We ran PBE0-D3(BJ)//ωB97X-D3(BJ) on the gas-phase dissociative ionization e⁻ + SiMe2(OSiMe3) → SiMe2⁺ + OSiMe3 + 2 e⁻ (remark: not checked against measurements) and found that its thermodynamic energy threshold E_thr at 0 K is 12.15 eV.